| formula | system | theory | remark | result |
|---|---|---|---|---|
| Rh(CH2CHCH2)(CO)2 adsorbed on Si-terminated MnP-type RhSi(011) (axes b < a < c) precovered with 3.8 N(CH3)2 per nm² | cell cross-section 1.58 nm^2 | r2SCAN+rVV10//rev-vdW-DF2 | the same calculation in rev-vdW-DF2 missed its lab check on clean surfaces | E_ad (negative = bound) -2.61 eV; ΔE_ads relative to the clean surface (positive = weaker adsorption) 0.54 eV |
| Si₂Cl₆ surface species on ScSi(010) with Sc and Si in the topmost layer (axis lengths c < a < b) | - | r2SCAN+rVV10//rev-vdW-DF2 | the same calculation in rev-vdW-DF2 missed its lab check; some starts fell apart, so it may be short-lived | E_ad (negative = bound) -3.77 eV; formation energy taking HCl(g), SiH₄(g) and H₂(g) as reference states -8.69 eV |
| atomic Cl adsorbed on Si-terminated C54-TiSi2(111) precovered with 1.7 C6H6 per nm² | cell cross-section 1.82 nm^2 | optB88-vdW//rev-vdW-DF2 | the same calculation in rev-vdW-DF2 missed its lab check on clean surfaces | E_ad (negative = bound) -3.36 eV |
| Hacac adsorbed on Al/Cu-terminated θ-CuAl2(101) | Hacac: acetylacetone (enol) | rev-vdW-DF2 | this method missed its lab check | E_ad (negative = bound) -1.22 eV; formation energy taking CH₄(g), H₂O(g) and H₂(g) as reference states 4.08 eV |
| AlH3(N(CH3)3) adsorbed on Mo(110) precovered with 5.3 I per nm² | 1.12 nm² cell | RPBE//rev-vdW-DF2 | the same calculation in rev-vdW-DF2 missed its lab check on clean surfaces; it may split as it lands | E_ad (negative = bound) -0.98 eV |
| acetic acid adsorbed on hydroxylated α-Al2O3(1-102), with 4.1 terminal OH and 4.1 bridging OH per nm² | not dissociated, surface concentration 0.82E14 cm-2 | rev-vdW-DF2//r2SCAN+rVV10 | not checked against measurements; a bond of the surface opens | energy of adsorption, negative when adsorption is favorable -1.77 eV |
| AlH₃ adsorbed on Ta-precovered (17.9 nm⁻²) Al-terminated Al₃Ta(110) | cell cross-section 1.4 nm^2 | r2SCAN+rVV10//rev-vdW-DF2 | the same calculation in rev-vdW-DF2 missed its lab check on clean surfaces; an adsorbed state may be short-lived | E_ad (negative = bound) -4.49 eV; ΔE_ads relative to the clean surface (positive = weaker adsorption) -2.05 eV |
| dicobalt hexacarbonyl tert-butylacetylene adsorbed on hydroxylated bixbyite In2O3(111), with 3.4 bridging OH per nm² | not dissociated, surface concentration 0.56E14 cm-2 | r2SCAN+rVV10 | not checked against measurements; a bond of the surface opens | energy of adsorption, negative when adsorption is favorable -1.27 eV |